DFT results

1. Cr3Tc2C4 (P6_3/mmc, hexagonal): r2SCAN resistivity at 300 K of a square wire 8 nm wide in r2SCAN, with any correction for spin-orbit coupling 16.3 μΩ cm, Drude lifetime of the electrons at 300 K in r2SCAN, with any correction for spin-orbit coupling 19.4 fs, phonon-limited resistivity at 77 K by Ziman's formula in r2SCAN, with any correction for spin-orbit coupling 0.55 μΩ cm, plasma energy in r2SCAN, with any correction for spin-orbit coupling 4.39 eV, rise of the phonon-limited resistivity with temperature at 300 K 0.507 % per K, ratio of the highest to the lowest resistivity by direction in r2SCAN, with any correction for spin-orbit coupling 1.14
2. BeGeN2 (P-4m2, tetragonal), (100) surface: r2SCAN surface energy 2.6 J/m²
3. KWO3 (Pm-3m, cubic): r2SCAN formation energy -2.3 eV per atom
4. LiMg2SbP (Cm, monoclinic): rev-vdW-DF2 density 3.00 g/cm³, energy above competing phases 79 meV/atom, states at Fermi level 0.10 per eV per atom
5. Cs6TlGaSb4 (P2_1/m, monoclinic), (100) surface: r2SCAN surface energy 0.1 J/m²
6. InN (Pnma): r2SCAN formation energy -0.1 eV per atom [experimental value: InN (P63mc): formation enthalpy -4.8 kcal/mol, or -0.104 eV/atom (298 K)]
7. TaNbN2 (P6_3/mmc, hexagonal): r2SCAN net magnetic moment 0.0 μB per atom
8. Cs2NaInBi2 (Ibam, orthorhombic): r²SCAN+rVV10 lattice thermal conductivity along a at 300 K by the Boltzmann equation in r2SCAN 0.95 W/(m K), lattice thermal conductivity along b at 300 K by the Boltzmann equation in r2SCAN 0.51 W/(m K), lattice thermal conductivity along c at 300 K by the Boltzmann equation in r2SCAN 1.37 W/(m K), free path beyond which half of the heat is carried at 300 K by the Boltzmann equation in r2SCAN 18.5 nm, mean lattice thermal conductivity with one isotope of each element at 300 K by the Boltzmann equation in r2SCAN 0.94 W/(m K), share of the heat-carrying phonons' scattering that is by four-phonon collisions at 300 K by the Boltzmann equation in r2SCAN 12.0 %
9. K4In3AlP4 (Pm, monoclinic): r2SCAN net magnetic moment 0.0 μB per atom
10. CaBi6S4 (P-3m1): r2SCAN formation energy -0.6 eV per atom
11. Sc3As2S (Immm, orthorhombic), (001) surface: PBEsol work function 3.5 eV
12. Na2ZnSnS4 (I-42m, tetragonal): r2SCAN formation energy -0.9 eV per atom
13. NiBeSi (Pnma, orthorhombic): PBEsol bulk modulus 175 GPa
14. tin arsenide (P6_3/mmc, hexagonal): HSE06 calculated least direct gap 0.42 eV
15. TiWSi4 (P6_422, hexagonal): Meep, on r²SCAN wire-grid extinction ratio at 365 nm 55.7 dB, wire-grid transmittance at 365 nm 59 %
16. LaMn3 (Pm): r2SCAN largest atomic moment 3.91 μB, magnetisation 0.06 T, size of the spin polarisation at Fermi level 6 %, lead of parallel spins over the best other order -112 meV per magnetic atom
17. LaAgO2 (R-3m, rhombohedral): r²SCAN, quasi-harmonic to first order mean linear thermal expansion at 300 K by r2SCAN 2.6 10⁻⁶/K, mean linear thermal expansion from 300 to 1000 K by r2SCAN 3.5 10⁻⁶/K, mean Grüneisen parameter at 300 K by r2SCAN 0.41, thermal pressure coefficient at 300 K by r2SCAN 0.75 MPa/K
18. KAl2GeAs (P63mc): HSE06 calculated least direct gap 0.73 eV
19. rock-salt tungsten carbide, (100) surface: r2SCAN surface energy 0.9 J/m² [experimental value: WC (P-6m2): mean surface energy 2.8 J/m²]
20. BaTa2Se4 (Pbcm, orthorhombic), temperature: 600, bands: hse06, carriers: holes, doping: 19: strained cells' levels (r²SCAN, without spin-orbit coupling) holes' deformation potential 2.4 eV
21. SrPb2O (I4/mmm, tetragonal): r²SCAN+rVV10 net magnetic moment 0.0 μB per atom
22. CdZnSb2 (Pca2_1, orthorhombic), temperature: 600, bands: hse06, carriers: holes, doping: 19: AMSET without the carriers' screening of phonons (r²SCAN's bands fitted to HSE06's, with spin-orbit coupling) Seebeck coefficient with 10¹⁹ holes per cm³ at 600 K by AMSET 246 μV/K, peak power factor with holes at 600 K by AMSET 15.0 μW/(cm K²), peak power factor with holes at 600 K by AMSET along the best axis 21.9 μW/(cm K²), ratio of the best axis's peak power factor with holes at 600 K by AMSET to the worst axis's at that doping 2.3, peak figure of merit with holes at 600 K for an assumed lattice 0.57
23. Ca2La3Nb3O14 (P1, triclinic), wavelength: 193: HSE06 with independent particles, at long wavelengths long-wave refractive index by independent particles on HSE06's bands 2.03, long-wave birefringence by independent particles on HSE06's bands 0.052
24. Ca2TeIBr (R3m, rhombohedral): r²SCAN+rVV10 shear modulus 12 GPa, Young's modulus 29 GPa
25. Cs2NiTe2 (Pbam, orthorhombic), temperature: 600, bands: hse06, carriers: electrons, doping: 21: strained cells' levels (r²SCAN, without spin-orbit coupling) electrons' deformation potential 0.5 eV
26. sodium auride (Fm-3m, cubic): r²SCANh (remark: without LO-TO splitting) highest zone-center phonon frequency 149 cm⁻¹
27. GeSi8As7 (P2/m, monoclinic): r2SCAN volume 26 Å³ per atom
28. Bi2Co3O9 (I23, cubic): r2SCAN shear modulus 67 GPa, Young's modulus 165 GPa
29. ReTcB4 (Pmmn, orthorhombic): r2SCAN volume 9 Å³ per atom
30. Lu2O2Se (P63/mmc), temperature: 300: Boltzmann equation in r²SCAN+rVV10 mean lattice thermal conductivity in r2SCAN with dispersion forces at 300 K 15.4 W/(m K), lattice thermal conductivity in its worst direction at 300 K by the Boltzmann equation in r2SCAN 11.11 W/(m K), ratio of the best direction's lattice thermal conductivity to the worst's at 300 K by the Boltzmann equation in r2SCAN 1.58, mean width of the phonons, as a share of their frequency, at 300 K by the Boltzmann equation in r2SCAN 0.92 %, share of the lattice thermal conductivity that is tunnelling between modes at 300 K by the Boltzmann equation in r2SCAN 0.79 %
31. (NO)F·4HF (Cc, monoclinic): the Bethe-Salpeter equation for an X-ray absorption spectrum (on r²SCAN's bands) cross-section at the first peak of the O K edge by the Bethe-Salpeter equation 10.03 Mb
32. Li3TaZn2As4 (I-42m): HSEsol calculated least direct gap 0.84 eV, calculated band gap with spin-orbit coupling 0.69 eV, density 5.30 g/cm³, energy above competing phases 212 meV/atom